| formula | system | method | remark | E_B(S 2p3/2) (adsorbate-free surface E_vac = 0, calibrated to one experimental line) [eV] |
|---|---|---|---|---|
| monoclinic ZrO2(-111) hydroxylated to 4.5 bridged OH groups/nm² | S atom (bonded to 2 H, and to Zr of the surface; donating an H bond to O) of intact adsorbed H2S, coverage 0.75 per nm² | HSE06 ΔSCF on r2SCAN+rVV10 geometries | its lab check passed, but had no case like this; at best metastable, as a reacted form is lower | 168.76 |